{"compound": "hexagonal B2Mo", "space_group": "P63/mmc", "method": "PBEsol", "electronic density of states near the Fermi level (within about 0.4 eV) [states/eV per atom]": 0.267, "G_H [GPa]": 233.2, "E_VRH [GPa]": 561.5, "single-crystal elastic constant C11 [GPa]": 594.4, "single-crystal elastic constant C12 [GPa]": 138.4, "single-crystal elastic constant C13 [GPa]": 171.6, "experiment": "B2Mo (phase not stated): Young's modulus = 569 GPa"}
{"compound": "monoclinic NbPd8Ta3", "space_group": "C2/m", "method": "r²SCAN", "electronic density of states near the Fermi level (within about 0.4 eV) [states/eV per atom]": 0.573, "maximum zone-centre vibrational frequency of the computational cell [cm^-1]": 211.4, "alloy formation enthalpy from the Immm parent compounds TaPd2 and NbPd2 [meV atom⁻¹]": 0.143}
{"compound": "tetragonal HfMoN6Ti4", "space_group": "P4/mmm", "method": "r²SCAN+SOC", "electronic density of states near the Fermi level (within about 0.4 eV) [states/eV per atom]": 0.472}
{"compound": "MnCo2Ni2", "space_group": "C2/m", "method": "WC", "electronic density of states near the Fermi level (within about 0.4 eV) [states/eV per atom]": 1.553, "spin polarization ratio near the Fermi energy [%]": -1.63, "maximum local spin moment [μ_B]": 2.015}
{"compound": "cubic Al2Ni", "space_group": "Fm-3m", "method": "r²SCAN+rVV10", "electronic density of states near the Fermi level (within about 0.4 eV) [states/eV per atom]": 0.437}
{"compound": "Nb4C2SeSTe2", "space_group": "Cm", "method": "r²SCAN+D3(BJ)", "electronic density of states near the Fermi level (within about 0.4 eV) [states/eV per atom]": 0.238, "maximum zone-centre vibrational frequency of the computational cell [cm^-1]": 597.0, "alloy formation enthalpy from the P3m1 parent compounds Nb2CSTe and Nb2CSeTe [meV atom⁻¹]": 0.546}
{"compound": "orthorhombic Au5Cr", "space_group": "Cmmm", "system": "-2.25% (001) biaxial strain, out-of-plane dimension fixed", "method": "r²SCAN+rVV10", "electronic density of states near the Fermi level (within about 0.4 eV) [states/eV per atom]": 0.308, "maximum local spin moment [μ_B]": 3.894}
{"compound": "orthorhombic Ge2HfSb2Zr", "space_group": "Imma", "method": "AM05", "electronic density of states near the Fermi level (within about 0.4 eV) [states/eV per atom]": 0.353}